Calculated properties

Mn₂PCl (P4mm)
functional: rev-vdW-DF2
formation energy per atom: -0.22 eV/atom

Zr9V3ReSi (P63/mmc)
functional: DFT-PBE
formation energy per atom: -0.19 eV/atom

VCd2Ge (P4/mmm)
functional: DFT-r2SCAN
remark: doubtful
formation energy per atom: 0.16 eV/atom

PdCo₂Ni (P4/mmm)
functional: WC
remark: doubtful: it includes the strain energy of another functional's geometry
formation energy per atom: 0.08 eV/atom

Sr₂HfSnO₆ (I4/m)
functional: DFT-PBEsol
formation energy per atom: -2.94 eV/atom

Sr₂BiNbO₆ (Pmm2)
functional: DFT (LDA)
remark: doubtful: it includes the strain energy of another functional's geometry
formation energy per atom: -2.73 eV/atom

ZnSiPAs (P3m1)
functional: PET-OMAD-S (machine-learned potential)
formation energy per atom: -0.17 eV/atom

RhCoAu₂ (C2/m)
functional: DFT-PBEsol
formation energy per atom: 0.27 eV/atom

HfSiC₂ (P3m1)
functional: optB88-vdW
remark: doubtful: it includes the strain energy of another functional's geometry
formation energy per atom: -0.21 eV/atom

BaSnHf₂O₆ (P4/mmm)
functional: DFT-PBEsol
formation energy per atom: -2.99 eV/atom

CoMnSb (I-4m2)
functional: DFT-PBEsol
remark: not the ground state
formation energy per atom: -0.04 eV/atom

digallium triselenide (R-3m)
functional: PBE+D3(BJ)
formation energy per atom: -0.45 eV/atom
measured: Ga2Se3 (phase not stated): formation enthalpy = -406 kJ/mol (298 K, emf cell)

Ti₃VB₄ (Pm)
functional: PET-MAD-S 1.6 (machine-learned potential)
formation energy per atom: -0.91 eV/atom

Ag₂In₄Sn (I4mm)
functional: DFT-PBEsol
formation energy per atom: 0.01 eV/atom

CdAlS₂Cl (P2/m)
functional: PET-MAD-S 1.6 (machine-learned potential)
formation energy per atom: -0.96 eV/atom

WReS3Te (P21/m)
functional: rVV10
formation energy per atom: -0.44 eV/atom

RuNi₂Sn (Fm-3m)
functional: MACE-MPA-0 (machine-learned potential)
formation energy per atom: 0.09 eV/atom

W₃Re (R-3m)
functional: DFT (LDA)
formation energy per atom: 0.06 eV/atom

BaPbRu₂O₆ (Imm2)
functional: TPSS
remark: doubtful: it includes the strain energy of another functional's geometry
formation energy per atom: -1.40 eV/atom

Ba₂TiNbO₆ (P4/mmm)
functional: DFT-PBEsol
remark: doubtful: it includes the strain energy of another functional's geometry
formation energy per atom: -3.21 eV/atom

SrLa2Cu2O6 (I4/mmm)
functional: PBE+D3
formation energy per atom: -2.32 eV/atom

ordered Hf₀.₅Zr₀.₅N (P-6m2)
functional: PET-MAD-S 1.6 (machine-learned potential)
formation energy per atom: -1.95 eV/atom

RuNiPt₂ (P4/mmm)
functional: DFT-r2SCAN
remark: doubtful: it includes the strain energy of another functional's geometry
formation energy per atom: 0.12 eV/atom

ScCu3S3 (R-3)
functional: DFT-r2SCAN
remark: doubtful: it includes the strain energy of another functional's geometry
formation energy per atom: -0.95 eV/atom